| compound | symmetry | method | remark | HSE06 linear thermal expansivity parallel to b at room temperature [×10⁻⁶ K⁻¹] | coefficient of linear thermal expansion α$_{c}$ along c at room temperature calculated with the HSE06 hybrid functional [×10⁻⁶ K⁻¹] |
|---|---|---|---|---|---|
| AlSiS | R-3m | first-order quasi-harmonic phonons in HSE06+D3 (with r²SCAN's k-mesh correction) | relaxed again to a c axis 9% shorter than its try's | 3.6 | 6.2 |